* Ba3Sr3TiO8 (C2/m): PBEsol (remark: doubtful: two programs disagree under PBEsol) alloy formation enthalpy from the Fm-3m parent compounds Sr6TiO8 and Ba6TiO8 24.49 meV per atom